Computed values

Q: What does DFT (LDA) give for t-selenium ((0001) in-plane biaxial strain of -1%) (remark: doubtful: it relaxed to a cell whose proportions differ from the given one's by over 8%)?
A: The strain-induced change in total energy is 1.044 meV atom⁻¹ and the ⟨σ_∥⟩ (tension positive) is -0.491 GPa.

Q: What does DFT-PBEsol give for tungsten dinitride (WN2) (P-6m2) ((10-10) in-plane biaxial strain of +2.4%) (remark: without LO-TO splitting)?
A: The ω_max(Γ) is 969 cm-1.

Task: estimate the DFT (r2SCAN) result for tetragonal scheelite BiVO4 (I41/a) (+1% uniaxial strain along [001]).
Answer: a-axis length 5.107 angstrom, c-axis length 11.74 angstrom, ρ_calc 7.029 g cm⁻³, mean NN distance 1.840 angstrom, minimum first-shell coordination distance d_min of Bi 2.425 angstrom and d_max from Bi to its first coordination shell 2.491 angstrom
When unstrained BiVO4 (pucherite, Pbcn) is measured, the density is 6.69 g/cm³. When unstrained BiVO4 (tetragonal scheelite type, I41/a) is measured, a = 5.147, c = 11.722 Å.

Q: What does DFT (LDA) give for SnSTe (F-43m)?
A: The average DOS within approximately ±0.4 eV of the Fermi level is 0.356 states/eV per atom.

Task: estimate the DFT (r2SCAN) result for RbY2TlS4 (rubidium yttrium thallium sulfide) (P-6m2).
Answer: heat of formation -1.97 eV/atom

Q: What does DFT-PBEsol give for the Pt-Au compound PtAu3 (P4/mmm)?
A: The average DOS within approximately ±0.2 eV of the Fermi level is 0.400 states/eV per atom and the average electron speed at the Fermi level is 8.330 10⁵ m/s.

Q: What does N12-SX give for the Ca-Ag-In compound CaAg2In (Fm-3m) (at a pressure of 6 GPa)?
A: The average DOS within approximately ±0.2 eV of the Fermi level is 0.326 states/eV per atom and the average electron speed at the Fermi level is 9.908 10⁵ m/s.

Task: estimate the r2SCAN+D3(BJ) result for BTeF (Amm2).
Answer: CBM effective mass 0.53 m₀

Q: What does DFT-PBEsol give for Sr2IrH5 (strontium iridium hydride) (I4mm)?
A: The CBM effective mass is 0.59 m₀.

Task: estimate the DFT (r2SCAN) result for the Sc-Hf-Ti compound ScHf4Ti (Amm2) ((100) in-plane biaxial strain of +2.4%).
Answer: average DOS within approximately ±0.2 eV of the Fermi level 0.700 states/eV per atom, strain-induced change in total energy 14.69 meV atom⁻¹ and ⟨σ_∥⟩ (tension positive) 4.435 GPa

Task: estimate the DFT (r2SCAN) result for Hf4CoP (hafnium cobalt phosphide) (I422).
Answer: V/N 17.6 Å^3/atom

Task: estimate the DFT (r2SCAN) result for CaSr2SbCl3 (P4/mmm).
Answer: V/N 33.8 Å^3/atom

Task: estimate the rVV10 result for TaF2Cl2 (P2/c) (at a pressure of 4.5 GPa) (remark: without LO-TO splitting).
Answer: ω_max(Γ) 495 cm-1

Q: What does DFT (r2SCAN) give for Zr3Co4Ge4 (Immm) (remark: without LO-TO splitting)?
A: The ω_max(Γ) is 298 cm-1.

Task: estimate the PET-MAD-S 1.6 (machine-learned potential) result for LiCuAl2S4 (lithium copper aluminum sulfide) (I-4).
Answer: heat of formation -1.24 eV/atom

Task: estimate the DFT-PBEsol result for SrBaS2O8 (P-3m1).
Answer: bulk modulus B_0 52 GPa

Task: estimate the DFT (r2SCAN) result for Ba2ZrNbO6 (barium zirconium niobium oxide) (Fm-3m).
Answer: ρ_calc 6.437 g cm⁻³, mean NN distance 2.223 angstrom, a-axis length 8.303 angstrom and ⟨d_NN⟩ (Nb site, 6-fold coordination) 2.035 angstrom

Task: estimate the DFT (r2SCAN) result for Ag3Si2 (R-3m) (on the lattice of Cu3Si2).
Answer: average DOS within approximately ±0.2 eV of the Fermi level 0.229 states/eV per atom

Q: What does PBE0-1/3 give for Cu2ZnHfSe4 (I-4)?
A: The calculated direct gap E_g,dir is 3.860 eV.

Q: What does DD-r2SCANH give for ZnAg2SiSSe3 (Cm) (-2.4% (100) biaxial strain, out-of-plane dimension fixed)?
A: The calculated VBM–CBM gap is 2.00 eV.

Q: What does DFT-PBEsol give for Zn2SeSF2 (P1)?
A: The max. Γ phonon freq. (computed cell) is 502.2 cm-1 and the mixing energy relative to ZnSeF and ZnSF in the C2 structure is 3.779 meV atom⁻¹.

Task: estimate the DFT-PBEsol result for Pt2RbKCs2C4 (Cm).
Answer: heat of formation -0.03 eV/atom

Q: What does MACE-MPA-0 (machine-learned potential) give for PbCd2Se3 (lead cadmium selenide) (Imm2)?
A: The V/N is 33.7 Å^3/atom.

Task: estimate the DFT-PBEsol result for Lu3CuO6 (lutetium copper oxide) (P-1) (+3% uniaxial strain parallel to [100]).
Answer: calculated direct gap E_g,dir 0.883 eV